r²SCAN+U+rVV10 gives LiNiCl4 (P-1, triclinic) an absolute value of eQV_zz/h at the nickel nucleus of 5.36 MHz and a maximum nickel nuclear quadrupole resonance (NQR) frequency of 3.01 MHz.

r2SCAN predicts that CaY2Pd4Ga2 (C2/m, monoclinic) has a cell volume per atom of 20.6 A^3/atom.

r2SCAN predicts that Ca2Pt6P (C2/m, monoclinic) has a NN Pt–P separation of 2.35 angstrom and a NN Ca–Pt separation of 2.91 angstrom.

r2SCAN predicts that Mn3FeIr12 (P4/mmm) has a ħω_p of 4.88 eV, a √⟨v_F²⟩ of 3.76 ×10⁵ m/s, a product of resistivity and mean free path of 8.74 ×10⁻¹⁶ Ω m², a min. plasma freq. of 4.12 eV, a largest intraband plasma frequency of 5.22 eV and a ρλ along the most favorable axis of 7.80 ×10⁻¹⁶ Ω m².

r²SCAN+rVV10 predicts that Hg3SnO2F6 (P-3m1, trigonal) has a main component Vzz of the EFG tensor at F of 11.3 ×10²¹ V/m² and a F quadrupolar asymmetry parameter ηQ of 0.24.

r2SCAN gives Sr2Mn12As7 (P-6, hexagonal) a ΔEf of -0.50 eV per atom.

r2SCAN predicts that BaIrAl4 (Pmma, orthorhombic) has a CIE L* of 75, an a* of -2, a CIE b* of 2 and a CIELAB chroma C* of 2.

HSE06 gives Tl2HfI6 (R-3) a theoretical smallest direct gap of 2.97 eV, a theoretical electronic band gap Eg with SOC included of 2.68 eV and a theoretical lowest direct bandgap including spin-orbit interaction of 2.77 eV.

HSE06 gives C12H15N3O (P-1, triclinic) a theoretical band gap of 4.41 eV.

r2SCAN predicts that Ra2CdWO6 (Fm-3m, cubic) has a 4d-projected electron count per Cd site in the occupied bands of 10, a normalized first moment of the occupied Cd 4d projected density of states about the VBM of -6.38 eV, a 5d-projected electron count per W site in the occupied bands of 3.1, a normalized first moment of the occupied W 5d projected density of states about the VBM of -3.74 eV, a 2p-projected electron count per O site in the occupied bands of 5.1 and a normalized first moment of the occupied O 2p projected density of states about the VBM of -1.80 eV.

r2SCAN gives Rb2BaThO4 (P2/m, monoclinic) a NN Th–O separation of 2.27 angstrom, a NN Ba–O separation of 2.66 angstrom and a NN Rb–O separation of 2.90 angstrom.

r2SCAN predicts that the 193Ir Mössbauer spectrum of SrMnIrAs2 (I-4m2, tetragonal) has a δIS (Ir, rel. to Ir metal) of -0.61 mm/s.

r2SCAN predicts that Ti3B3N (Cmcm) has a C11 of 423 GPa, a C12 of 158 GPa, a C13 of 121 GPa, a C22 of 526 GPa, a C23 of 88.0 GPa and a C33 of 564 GPa.

r2SCAN predicts that YScCu10 (Pmmm, orthorhombic) has a shear modulus of 51.1 GPa, a Young's modulus of elasticity of 135 GPa, a Poisson's ratio σ of 0.32, a theoretical density of 7.55 g/cm^3, an incompressibility K of 128 GPa and a universal anisotropy index A^U of 0.05.

r²SCAN shifted to the HSE06 gap predicts that KAl3Si3O10(OH)2 (Cc, monoclinic) has a photon energy hν at the 1 per micron onset of direct absorption of 7.14 eV, a theoretical blueshift of the absorption onset from the bandgap of 0.44 eV, a photon energy hν at the 10 per micron onset of direct absorption of 8.71 eV, a direct absorption coefficient at 589 nm of 0.00 per μm and a η_max of an ideal 0.5 μm thick solar cell (direct transitions only) of 0.0 %.

r²SCAN+rVV10 shifted to the HSE06 gap gives C30H28S2 (P-1, triclinic) a static index of refraction (electronic only) of 1.99, an electronic dielectric constant of 3.96, a 589 nm refractive index of 2.23, a birefringence in the long-wavelength limit of 0.865, a birefringence at 589 nm of 1.348 and a photon energy hν at the 1 per micron onset of direct absorption of 2.86 eV.

r2SCAN gives Ac2GeMoO8 (I-4) an average partial charge on actinium by Bader partitioning of 2.38 e, an average partial charge on germanium by Bader partitioning of 2.42 e, an average partial charge on molybdenum by Bader partitioning of 2.78 e and an average partial charge on oxygen by Bader partitioning of -1.25 e.

r2SCAN gives CaZrTeO6 (P-31c) a first-order pressure coefficient of the electronic gap of 42.0 meV/GPa, a theoretical band-gap deformation potential dE_g/d ln V of -3.79 eV, a theoretical direct band gap deformation potential ∂Eg,dir/∂ln V of -3.28 eV and an incompressibility K of 90.2 GPa.

r2SCAN gives YNi4P2 (R-3m, rhombohedral) a ratio of absorption cross-section to particle volume for a small sphere suspended in water at wavelengths of 400 to 700 nm of 23 μm²/μm³ and a ratio of absorption cross-section to particle volume for a small sphere suspended in water at wavelengths of 700 to 1350 nm of 6.8 μm²/μm³.

r2SCAN predicts that Sc3Sn (I4/mmm, tetragonal) has an unscreened Drude plasma energy of 2.60 eV, a lowest bare plasma energy over all polarisations of 2.47 eV, a lowest plasmon frequency of 14.03 eV, an absorptance averaged over the solar spectrum in the opaque limit of 48 %, a VLT (10 nm film) of 25 % and a hyperbolic window width of 0.00 eV.

r²SCAN+U+rVV10 predicts that CsMn2GeI8 (C2/m) has a transport spin polarization of 34 %.

r²SCAN+rVV10 gives Ba2USbSe6 (P21/c, monoclinic) a ΔEf of -1.53 eV per atom.

r²SCAN+rVV10 gives CsLiNpCl6 (P-31c, trigonal) a m*_DOS (electrons) of 19 m₀, an effective density of states in the conduction band at room temperature of 2.2e+21 per cm³, an energy distance to the next-lowest conduction band with the same spin orientation of 0.00 eV, an energy offset to the CBM of the other spin channel of 0.48 eV, a hole density-of-states effective mass of 26 m₀ and an effective density of states in the valence band at room temperature of 3.4e+21 per cm³.

r2SCAN predicts that SrRhSi2 (P21/m, monoclinic) has an unscreened Drude plasma energy of 3.11 eV, a lowest bare plasma energy over all polarisations of 1.92 eV, a lowest plasmon frequency of 15.48 eV, an absorptance averaged over the solar spectrum in the opaque limit of 52 %, a VLT (10 nm film) of 32 % and a hyperbolic window width of 0.00 eV.